First-principles data

formula & case & method & remark & energy of reaction ΔE$_r$ (reactants and products both separated) [eV] & E$_{rxn}$ at the preferred site among those considered (non-interacting reactants to non-interacting products) [eV] & relative energy of the adsorbed product state before desorption (separated reactants = 0) [eV] & desorption energy for both volatile products [eV] \\
\hline
(0001) face of β-Si$_3$N$_4$ bearing 6.0 NH$_2$ and 6.0 NH per 100 Å² & reaction N-Zr(NEtMe)3* + NH3 + NH3 → N-Zr(NH2)(NEtMe)2* + HNEtMe + NH3 (co-reactant's ligand exchange; following N-H* + Zr(NEtMe)4 → N-Zr(NEtMe)3* + HNEtMe; the grafted Zr is bonded to one NH and one NH2 of the surface), 1.50 nm² surface cell & rev-vdW-DF2//r2SCAN+rVV10 & not checked against measurements & 0.12 & -0.15 & -0.27 & 0.39 \\